Formula  Symmetry  Case  Method  Volume [Å³/atom]
Al5BN6  P31m  +2% [0001] uniaxial strain  PBEsol  9.7